Task: estimate the DFT (PBEsol) result for the (100) surface of ε-Ti2N (P42/mnm) (9.8 Å film).
Answer: mean distance to the nearest neighbour 2.035 Å, distance between the film's outermost nuclei 8.790 Å and shortest distance between two atoms 1.966 Å

Task: estimate the DFT (PBE) result for an orthorhombic CoNi$_{3}$B$_{2}$(110) slab (#42) (3.6 Å film).
Answer: mean distance to the nearest neighbour 1.944 Å, distance between the film's outermost nuclei 2.604 Å and shortest distance between two atoms 1.850 Å